Within HSE06-D3(BJ)//r²SCAN+rVV10, (cyclopentadienyl)tris(dimethylamido)hafnium adsorbed on a full inhibitor layer of (dimethylamino)dimethyl(octyl)silane (bound by SiMe2(nOct)(NMe2) + H* → SiC10H23* + C2H7N; 2.8 per nm²) on amorphous SiO2 with 4.1 OH per 100 Å² of surface (supercell area of 1.45 nm²) (remark: not checked against measurements; one patch of a glass that a learned potential made; the slab has a lower form) is found to have a molecular adsorption energy (negative if bound) of -1.08 eV.
Mo(C6H6)2 adsorbed on a full inhibitor layer of aniline (bound by aniline → C6H6N* + ½ H2; 2.7 per nm²) on bare W(110) (1.48 nm² cell) was studied in r²SCAN+rVV10 (remark: not checked against measurements; a structure isn't fully relaxed), where its molecular adsorption energy (negative if bound) equals -0.81 eV.
MoCl5 adsorbed on a full inhibitor layer of aniline (bound by aniline → C6H6N* + ½ H2; 3.9 per nm²) on clean (100) surface of copper (supercell area of 1.01 nm²) was studied in r²SCAN+rVV10 (remark: not checked against measurements; it binds more strongly between the inhibitors; the adsorbed precursor is ionized, so this holds only at about one per cell), where its molecular adsorption energy (negative if bound) equals -1.28 eV.
H2 adsorbed on Ru(EtCp)(NC4H4)-exposed amorphous HfO2 (6.7 OH·nm⁻²) carrying O-Ru(EtCp)* from reaction with O-H*, with pyrrole released (supercell area of 1.19 nm²) was studied in r²SCAN+rVV10 (remark: not checked against measurements; one patch of a glass that a learned potential made), where its molecular adsorption energy (negative if bound) equals -0.12 eV.